Computed values

crystal; space group; system; functional; result
rocksalt MgTe; -; at 2 GPa; PET-OMat-S (machine-learned potential); "mean lattice thermal conductivity at 300 K 6.369 W/(m K); mean lattice thermal conductivity at 300 K with a single isotope of each element 6.523 W/(m K)"
triclinic SrCuAgPbSSe3; P1; -; PBEsol; lowest optical phonon at the zone centre (negative if imaginary) 32.91 cm⁻¹